{"compound": "triclinic RbLiHg₂F₈", "space_group": "P1̄", "method": "DFT-r2SCAN", "theoretical Eg (direct) [eV]": 1.06, "theoretical Eg^SOC [eV]": 0.90}
{"compound": "orthorhombic La₂GaAl₃", "space_group": "Pmm2", "method": "DFT-r2SCAN", "worst-axis ρ0λ [×10⁻¹⁶ Ω m²]": 25.1}
{"compound": "tetragonal Cu₂FeGa", "space_group": "P4/mmm", "method": "DFT-r2SCAN", "plasma energy ħω_p [eV]": 4.04, "r.m.s. Fermi speed [×10⁵ m/s]": 3.89, "figure of merit ρ0λ [×10⁻¹⁶ Ω m²]": 14.2, "ħω_p,min [eV]": 2.13, "highest plasma frequency ωp in any direction [eV]": 4.72, "electrical resistivity times electron mean free path (ρ·λ) for transport along the best axis [×10⁻¹⁶ Ω m²]": 11.3}
{"compound": "monoclinic Ba₄SI₄", "space_group": "C2/m", "method": "r2SCAN+rVV10", "Ba-5d N(EF) per eV per Ba atom": 1.05, "S-3p N(EF) per eV per S atom": 0.037, "I-5p N(EF) per eV per I atom": 0.049}